Simulation summary

At the ωB97M-V without VV10//ωB97X-D3(BJ) level, gaseous YCl3(NH3) (name: amminetrichloroyttrium) (remark: not checked against measurements) shows a mean static electronic polarisability of 13.5 Å3.

At the r2SCAN + transition-state theory with a kT/h prefactor level, a •N≡Ga3 center near the SiO<sub>2</sub> interface with polar GaN surfaces (0.9 Å into the GaN from interface 2, the N face, (000-1), of GaN against SiO2, total charge 0, reaction: N• + H2 → N-H + H) (remark: one path at one site in one model; a higher saddle may be missing; not checked against measurements) shows a base-10 logarithm of the zero-point-corrected forward rate in s⁻¹ at 125 °C of -2.0, a base-10 logarithm of the zero-point-corrected forward rate in s⁻¹ at 400 °C of 4.3, a log10 of the ZPE-corrected reverse rate constant in s⁻¹ at 125 °C of -6.2 and a log10 of the ZPE-corrected reverse rate constant in s⁻¹ at 400 °C of 1.8.

At the PBEsol + Landauer transport level, the antiphase boundary on (1 1 1) with displacement vector 1/2[1 -1 0] in L12 Al3Sc (remark: the same calculation in r2SCAN missed its lab check on pure metals' clean boundaries) shows a specific resistance of 1.17 fΩ m², an average reflection probability R of 38.9 % and an area-normalized Landauer conductance of 0.3338 ×10¹⁵ S/m².

According to HSE06 hybrid DFT, substitutional Nb on the Si site (NbSi) in β-trisilicon tetranitride (charge state +1) (remark: its small supercell probably lowers the symmetry) has an on-site spring constant k_min of niobium in the most compliant direction of 33.4 eV/Å², a middle eigenvalue of the on-site force-constant matrix of Nb of 41.1 eV/Å² and an on-site IFC of Nb (stiffest axis) of 49.7 eV/Å².

According to HSE06 hybrid DFT, the vacancy–Si complex (VGa–SiGa) in monoclinic indium gallium zinc oxide in No. 10 (cation-ordered structure, lowest-energy configuration for each charge state) (remark: not checked against measurements) has a minimum eigenvalue of the elastic dipole tensor P(q = -2), electron chemical potential at the VBM (positive for a defect that expands the host) of -2.6 eV, a second-largest principal value of the elastic dipole tensor Pij at q = -2 with the Fermi level at the valence band edge (positive sign for expansion) of 3.5 eV and a most positive principal value of the elastic dipole tensor for charge state -2, Fermi level pinned at the VBM (positive for an expansive defect) of 9.0 eV.

According to HSE06-D3//r2SCAN+rVV10, AlMe2Cl adsorbed on Si0.5Ge0.5(100)-(2×1), with one Cl on each dimer atom (adsorbed as the whole molecule, 0.82 per square nanometre) (remark: not checked against measurements; one random arrangement of the alloy; counts from the monomer, though the vapour can be largely dimers; at best metastable, as a reacted form is lower in r2SCAN+rVV10) has a ΔE_ads (negative means binding) of -0.58 eV.

According to HISS, H_i in a-In-Zn-O (In:Zn = 1:2) (number of atoms: 156, sample index: 6, Fermi level: CBM, reference: ½H2) (remark: a learned potential made the glass; not checked against measurements; includes a lasting rearrangement of the glass) has a minimum formation energy across sites in the -1 charge state (O–H configuration with two electrons trapped nearby) of 0.72 eV.

At the r2SCAN-D4//PBE0-D3(BJ) level, the gas-phase reaction Lu(NMe2)3 → Lu(NMe2)2 + NMe2 (remark: not checked against measurements) shows a reaction enthalpy for bond cleavage at 298 K of 312.6 kJ/mol.